Q: What does r²SCAN give for HfN₄Zr₃ [#221]?
A: The modulus of elasticity in shear is 161 GPa and the Young's modulus E is 403 GPa.

Q: What does r2SCAN+rVV10 give for PdAlTe2 [P2/m]?
A: The mass per unit volume is 6.23 g cm⁻³, the E_compound − E_competing phases is 102 meV/atom, the cohesive energy per atom is 3.73 eV/atom and the DOS(EF) is 0.46 per eV per atom.

Q: What does HSE give for Mo₃NaSe₃ [#194]?
A: The computed Eg is 0.00 eV.

Task: estimate the r²SCAN result for Ni3InSn4Sb [P3m1].
Answer: volume 20.1 Å3/atom